We ran r2SCAN+rVV10//rev-vdW-DF2 on the reaction H2* + Br* → HBr* + H* on Mo(321) (remark: not checked against measurements) and found that its reaction energy (each species adsorbed separately) is 1.77 eV.